Formula, Space group, Case, Theory, Remark, Result, measured
Mg2CdZnO4, No. 160, -, DFT (PBEsol), -, formation energy -1.96 eV per atom, -
YTiAl, No. 129, -, DFT (PBEsol), -, density of states N(E) averaged over approximately EF ± 0.2 eV 1.336 states/eV per atom; GH 26.59 GPa; isotropic Young's modulus in the Voigt–Reuss–Hill (VRH) scheme 71.21 GPa; elastic stiffness c11 93.32 GPa; elastic stiffness c12 74.12 GPa; elastic stiffness c13 56.64 GPa, -
Ca6ZrSe8, No. 225, ε_biax = +2.4% in the (111) plane, DFT (PBEsol), -, lowest optical phonon frequency at Γ (imaginary shown as negative) 70.81 cm^-1; average ε∞ 6.122; isotropically averaged refractive index n(λ → ∞) 2.474, -
V2AlC MAX phase, P63/mmc, -1.5% biaxial strain in the (10-10) plane, PET-OMAD-S (machine-learned potential), -, E_strained − E_unstrained 5.992 meV/atom; average in-plane stress (tensile positive) -5.819 GPa, -
GaAl6BN8, P-4m2, -1% biaxial strain in the (001) plane, DFT (r2SCAN), -, cell length a 6.026 Å; unit-cell parameter c 4.321 Å; D_calc 3.751 g/cc; average nearest-neighbor distance 1.796 Å; minimum first-shell coordination distance d_min of Ga 1.939 Å; longest Ga–X distance (X = first-shell neighbor) 1.939 Å, -
Na3SbS4, I-43m, -, hybrid DFT (HSE06), -, cell length a 7.201 Å; D_calc 2.837 g/cc; average nearest-neighbor distance 2.566 Å, a = 7.191 Å (cubic)
Zn5Se2S2Te, No. 44, -, DFT (PBEsol), -, mean atomic volume 22.0 Å^3/atom, -
Ta2CN, No. 36, -, DFT (r2SCAN), -, room-temperature resistivity 26.5 μΩ cm, -
In4BiSb3S4, No. 1, -, PET-OMat-S+D3(BJ) (machine-learned potential), -, formation energy -0.35 eV per atom, -
Ir4NiAu, P4/mmm, -, WC, -, density of states N(E) averaged over approximately EF ± 0.2 eV 1.144 states/eV per atom, -
Sn5SSe3Te, R3m, -, DFT (r2SCAN), -, mean atomic volume 28.2 Å^3/atom, -
HfTiHg, No. 129, fixed HfTiAg cell, DFT (PBEsol), -, density of states N(E) averaged over approximately EF ± 0.2 eV 1.014 states/eV per atom, -
Fe2NiZnC, No. 123, -, hybrid DFT (HSE06), -, calculated E_gap 0.00 eV, -
KAuC2, No. 131, -, TASK, -, calculated E_gap 2.84 eV, -
LiInTe2, P3m1, -, r2SCAN+rVV10, -, formation energy -0.65 eV per atom, -
Zr2PdP3, No. 115, -, DFT (PBEsol), -, elastic stiffness c33 212.9 GPa; elastic stiffness c44 21.20 GPa; Poisson's ratio (Voigt–Reuss–Hill average) 0.361; polycrystalline longitudinal sound velocity 5.763 km s⁻¹; transverse acoustic velocity vT in polycrystalline form 2.690 km s⁻¹; θD from the mean sound velocity 352.4 K, -
α-TeO2, P41212, -3% biaxial strain in the (110) plane, DFT (r2SCAN), -, static dielectric constant κ 23.6, "unstrained TeO2 (P41212): static permittivity 23.4 (single crystal, 298 K)"
SrMn2Cl6, P-31m, -, hybrid DFT (HSE06), -, θD from the mean sound velocity 244.6 K, -
Rb2LiInBr2Cl4, P-1, -, MACE-MPA-0 (machine-learned potential), -, formation energy -1.67 eV per atom, -
Ge13C, No. 119, -, DFT (r2SCAN), without LO-TO splitting, ω_max(Γ) 471 cm^-1, -
SnGeSSe, No. 160, ε_biax = +3% in the (0001) plane, DFT (PBEsol), -, calculated minimum direct band gap 0.421 eV, -
ErCoCu, Imma, -, HSE12, doubtful: it relaxed to a cell whose proportions differ from the given one's by over 8%, calculated E_gap 0.00 eV, -
Gd2La2ON3, No. 6, -, SevenNet-l3i5 (machine-learned potential), -, lowest optical phonon frequency at Γ (imaginary shown as negative) 69.54 cm^-1, -
Ga2GeS, No. 122, -, DFT (r2SCAN), -, cell length a 5.582 Å; unit-cell parameter c 11.33 Å; D_calc 4.593 g/cc; average nearest-neighbor distance 2.420 Å, -